Computed values

## the gas-phase reaction TaI → Ta + I
r2SCAN-D4//PBE0-D3(BJ) results
remark: spin-orbit coupling is treated only roughly; a ground state's spin is unsure
bond dissociation enthalpy at 298 K: 286.6 kJ/mol

## the gas-phase reaction ZrCl2(NH2)2 → ZrCl2(NH2) + NH2
ωB97M-V//PBE0-D3(BJ) results
remark: not checked against measurements
bond dissociation enthalpy at 298 K: 413.5 kJ/mol
Gibbs energy of reaction at 298 K and 1 bar: 368 kJ/mol
Gibbs energy of reaction at 500 K and 1 bar: 337 kJ/mol
Gibbs energy of reaction at 700 K and 1 bar: 308 kJ/mol